We ran r2SCAN+rVV10 on LaBi3Te6 (R3m) and found that its wavenumber of the softest optical phonon is 16 1/cm and its highest optical phonon frequency for q → 0 including the nonanalytic term is 167 1/cm.

When BaPdS2 (Cmcm) is calculated with HSE06, with r2SCAN's spin-orbit correction, the theoretical energy gap of the photodiode's absorbing layer is 1.31 eV.

We ran HSE06+D3 on γ-Sb2O3 and found that its theoretical band gap is 3.20 eV. Experiment gives Sb2O3 (phase not stated) a band gap of 4.2 eV.

When Pd2Al (Pnma) is calculated with r²SCAN, the median-to-maximum ratio of the plasma frequencies along the three principal axes is 0.89, the flat-surface solar absorptance is 35 %, the visible light transmission (VLT) at 200 nm film thickness is 0.00 %, the −ε′/ε″ (555 nm) is 0.61, the optical reflectance for 555 nm light is 62 % and the reflectivity difference ΔR between polarisations at λ = 555 nm is 7 points.

When ZnAlAsSe (Pmn21) (temperature: 900, bands: hse06, carriers: holes, doping: 19) is calculated with AMSET without the carriers' screening of phonons (r2SCAN's bands fitted to HSE06's, with spin-orbit coupling), the hole mobility at 900 K (AMSET) is 12 cm² V⁻¹ s⁻¹, the second-best-axis μp at 900 K computed with AMSET is 10 cm² V⁻¹ s⁻¹, the POP share of the total hole scattering rate at 900 K (pure crystal) is 94 %, the hole POP scattering rate at 900 K (undoped crystal) is 195.4 per ps, the μp from AMSET at 900 K and 10¹⁹ holes/cm³ is 10 cm² V⁻¹ s⁻¹ and the AMSET electrical conductivity at 900 K for a hole concentration of 10¹⁹ cm⁻³ is 16 S/cm.

When NbVO4 (C2/m) is calculated with r2SCAN+U, the compression modulus is 162 GPa.

We ran Meep, on r2SCAN+U with the gap of HSE06 on MgFeCrO4 (Imma) and found that its wire-grid polarizer extinction ratio at 365 nm is 1.2 dB and its wire-grid transmission for the passed polarisation at 365 nm is 93 %.

We ran r²SCAN on Hf4MnZn3 (P4/mmm) and found that its mass per unit volume is 11.66 g/cc, its formation energy ΔEcp relative to the most competing phases is 21 meV atom⁻¹, its cohesive energy Ec is 4.34 eV per atom and its D(EF) is 0.36 per eV per atom.

We ran Boltzmann transport with scattering in proportion to the density of states (r2SCAN's bands fitted to HSE06's, with spin-orbit coupling) on BaSr2AlO4F (I4/mcm) (temperature: 600, bands: hse06, doping: 19) and found that its n-type Seebeck coefficient S (10¹⁹ cm⁻³, 600 K, DOS-proportional scattering) is -256 μV/K and its thermopower at 600 K for 10¹⁹ cm⁻³ hole doping with a scattering rate proportional to the density of states is 498 μV/K.

When Na2Mn(SO4)2 (C2/c) is calculated with r2SCAN+U, the V/N is 12.2 Å^3/atom.

When the (10-10) ε-W2C surface is calculated with r²SCAN, the surface energy γ is 3.16 J m⁻².

When MoFe2B4 (Immm) is calculated with r²SCAN, the formation energy is -0.32 eV per atom.